First-principles data

| Compound | Case | Functional | Remark | Result |
|---|---|---|---|---|
| bare Ge(111), with adatoms and rest atoms (2×2) | etch step CH2F2(g) → CH2F (on 1 Ge) + F (on 1 Ge) (CH2F2 breaking its C-F bond), lateral cell size: 1.66 nm² | rev-vdW-DF2//r2SCAN+rVV10 | not checked against measurements | activation barrier relative to the adsorbed reactants 1.19 eV; E(TS) − E(separated reactants) 0.99 eV; backward barrier 2.20 eV; overall barrier height (largest energy of any state relative to any preceding state) 1.19 eV |
| Si(111), with one Cl on each top Si atom | etch step (*Si)3SiCl + H2O(g) → (*Si)2SiCl(OH) + *SiH (H2O breaking the Si-Si back bond), 1.15 nm² cell | HSE06-D3(BJ)//r2SCAN+rVV10 with a ωB97M-V cluster correction | r2SCAN+rVV10 missed its lab check on barriers | activation barrier relative to the adsorbed reactants 2.38 eV; E(TS) − E(separated reactants) 2.28 eV; backward barrier 1.92 eV; overall barrier height (largest energy of any state relative to any preceding state) 2.38 eV |
| a-SiO₂ with a free-OH surface coverage of 1.4 groups/nm² | etch step (*O)3Si(OH) + HF(g) + NH3(g) → (*O)2SiF(OH) + *OH + NH3(g) (HF breaking the Si-O back bond, with NH3 as the proton's relay), initial d(Si-O) = 1.62, 1.63, 1.65, 1.66 Å at the reacting Si, 1.66 Å bond broken, cell area 1.45 nm² | HSE06-D3(BJ)//r2SCAN+rVV10 | r2SCAN+rVV10 missed its lab check on barriers; a higher saddle may lie on the way; one patch of a glass that a learned potential made; one site of one small amorphous model; the saddle covers only a later part of the step; the saddle may be that of another motion; the surface is metastable, as it has a lower form | activation energy relative to the start of the reaction path 0.28 eV; E(TS) − E(separated reactants) -1.40 eV |
| β-Si₃N₄(0001) surface with 6.0 NH₂ groups and 6.0 NH groups per nm² | etch step (*N)SiF3 + Cl2(g) → *NCl + SiClF3(g) (Cl2 breaking the last Si-N back bond; once the site has reacted with 2 HF; the site also has a dative bond), lateral cell size: 1.50 nm² | RPBE//r2SCAN+rVV10 | r2SCAN+rVV10 missed its lab check on barriers; a higher saddle may lie on the way; a lower path may exist; other bonds change too; the reference surface relaxed to a lower form | activation barrier relative to the adsorbed reactants 1.44 eV; E(TS) − E(separated reactants) 1.48 eV; ΔE_overall (maximum of later-state minus earlier-state energy, incl. desorption) 1.48 eV |
| clean InP(111)A-(2×2) surface | reaction Sb(CH3)3(g) → Sb(CH3)2* + CH3* (dissociative adsorption; Sb(CH3)2 goes to the P atom and CH3 to the In atom) at two bonded surface atoms (bare In and bare P), 1.80 nm² simulation cell | HSE06-D3(BJ)//r2SCAN+rVV10 | r2SCAN+rVV10 missed its lab check on barriers; a higher saddle may lie on the way; a spin crossing wasn't calculated; its electronic state is in doubt; the path was followed in a higher electronic state | activation barrier relative to the adsorbed state 1.82 eV; apparent activation energy (TS relative to the separated reactants) 0.86 eV; Ea,rev (from an intermediate) 1.59 eV |
| bare monoclinic HfO2(-111) | reaction TiCl4 → TiCl3* + Cl* (dissociative adsorption), 1.31 nm² cell | rev-vdW-DF2//r2SCAN+rVV10 | r2SCAN+rVV10 missed its lab check on barriers | energy barrier relative to the adsorbed reactants 0.39 eV; ΔE‡ relative to separated reactants -2.28 eV; reverse activation barrier Ea,r 0.27 eV |